sX-LDA predicts that a (010)-oriented surface of F2Mg [Pbcn] (thickness t = 8.3 Å) has a calculated smallest direct gap of 8.795 eV. Experimentally, bulk F2Mg (P42/mnm) has a band gap of 12.0 eV.
v2-sregTM predicts that ordered Ba0.5Ca0.5Sc4Ga5 [I4/mmm] has a density of states within about 0.4 eV of the Fermi level of 0.577 states/eV per atom.
vdW-DF2 gives Ta substituting for Ti (site 2 of 3) in Li2Ti6O13 [C2/m] (1 in 12) (remark: doubtful: it includes the strain energy of another functional's geometry) a substitution energy of 0.94 eV.
mBEEF gives PbPdYb [P-62m] a density of states within about 0.4 eV of the Fermi level of 0.417 states/eV per atom.
DFT (PBEsol) predicts that a Cu_Pd center in BaGa6Pd [P4/mmm] (1 out of 4) has a substitution energy of 1.13 eV.
DFT (r2SCAN) predicts that a (100)-oriented surface of ordered BeHg0.5Zn1.5S3 [C2] (thickness t = 16.7 Å) has a surface energy of 0.56 J/m².
vdW-DF-C09 predicts that Fe4Pt3Pd2 [C2/m] has a density of states within about 0.2 eV of the Fermi level of 0.813 states/eV per atom, a spin polarisation near the Fermi level of -62.30 % and a largest spin moment on one atom of 2.978 μB.
DFT (r2SCAN) predicts that a neutral P-on-Se antisite (6-fold site) in Zr5P2Se4 [C2/m] (33-atom cell) has a density of states within about 0.4 eV of the Fermi level of 0.358 states/eV per atom.
MN12-SX gives B6Ta2W [R-3m] a density of states within about 0.4 eV of the Fermi level of 0.284 states/eV per atom.
DFT (PBEsol) predicts that a (010)-oriented surface of Pt3Ti2 [Cmcm] (thickness t = 7.1 Å) has a work function of 4.59 eV.
rVV10 gives a sheet of W2Mo3S5Se5 [Cm] (1 layer) a calculated band gap of 1.51 eV.
MACE-MPA-0 (machine-learned potential) predicts that ordered BaMgSi0.75Ge0.25 [Pm] has a formation energy of -0.38 eV per atom.
DFT (PBEsol) predicts that C2N3Zr5 [I4/mmm] (remark: without LO-TO splitting) has a highest zone-center phonon frequency of 569 cm⁻¹.
TM gives a (010)-oriented surface of CsPdRbSe2 [Imm2] (thickness t = 19.0 Å) a calculated smallest direct gap of 0.761 eV.
DFT (PBEsol) predicts that Y4CSeS2 [P2/m] has a density of states within about 0.4 eV of the Fermi level of 0.281 states/eV per atom, a shear modulus (Hill average) of 65.62 GPa, a Young's modulus (Hill average) of 161.5 GPa and a Poisson's ratio (Hill average) of 0.231.
DFT (PBEsol) gives the (110) surface of TiMnIrZn [F-43m] (4.2 Å film) (remark: doubtful) a net magnetic moment of 0.63 μB per atom.
vdW-DF-C09 gives an Au_W center in CW2 [P-31m] (1 out of 18) (remark: doubtful: it includes the strain energy of another functional's geometry) a substitution energy of 2.69 eV.
r2SCAN+D3(BJ)-ATM gives the (100) surface of Zr2TiGa2 [P4/mbm] (3.5 Å film) a work function of 3.93 eV.
hybrid DFT (HSE06) predicts that a V_Na× center (site 3 of 4) in MgNa4Se6Si2 [C2] (26-atom supercell, elemental reference states) (remark: doubtful: it includes the strain energy of another functional's geometry) has a formation energy of 3.30 eV.
hybrid DFT (HSE06) predicts that the (100) surface of CaCo2BP [I4mm] (5.4 Å film) has a density of states within about 0.2 eV of the Fermi level of 0.371 states/eV per atom.
hybrid DFT (HSE06) gives ordered KCaAs0.25P0.75 [I4mm] an energy of mixing from KCaAs and KCaP in the P4/nmm structure of 0.789 meV/atom.
DFT (PBEsol) predicts that the (10-10) surface of Hf3Rh2PdAl3 [P-62m] (18.5 Å film) has a density of states within about 0.2 eV of the Fermi level of 0.660 states/eV per atom.
hybrid DFT (HSE06) predicts that the (110) surface of W4Mo5 [I4/mmm] (20.0 Å film) (remark: doubtful: it includes the strain energy of another functional's geometry) has a surface energy of 3.44 J/m².
r2SCAN+D3(BJ) predicts that a (10-10)-oriented surface of As2LaLi3 [P-3m1] (thickness t = 7.5 Å) has an electron affinity of 3.03 eV.
DFT (PBEsol) predicts that a (010)-oriented surface of ordered In0.5Ga0.5P0.5As0.5 [Pmm2] (thickness t = 10.2 Å) has an electron affinity of 4.31 eV.
hybrid DFT (HSE06) predicts that a V_F× center (site 1 of 6) in a sheet of CaF12Sb2 (30-atom supercell) (remark: doubtful) has an electron affinity of 6.62 eV.
DFT (PBEsol) predicts that a neutral Ti vacancy (site 2 of 3) in Ti5TaC5 [P-1] (33-atom cell, from the pure elements) has a formation energy of 7.18 eV.
WC predicts that Au5Cu3Sn8 [P-3m1] has a density of states within about 0.4 eV of the Fermi level of 0.355 states/eV per atom.
hybrid DFT (HSE06) gives an Ag_Cu center in CuLi5O4 [C2/m] (1 out of 7) a calculated widest gap near the Fermi level of 2.765 eV and a calculated gap between filled and empty levels of 2.765 eV.
DFT (r2SCAN) gives MnNi4Si6 [I-42m] a density of states within about 0.4 eV of the Fermi level of 0.332 states/eV per atom, a spin polarisation near the Fermi level of -9.38 % and a largest spin moment on one atom of 3.960 μB.
hybrid DFT (HSE06) gives a (110)-oriented surface of ClCs5F4 [C2/m] (thickness t = 8.1 Å) a calculated smallest direct gap of 5.481 eV.
DFT (r2SCAN) predicts that AgAuMgSrZn [C2] has a density of states within about 0.4 eV of the Fermi level of 0.443 states/eV per atom.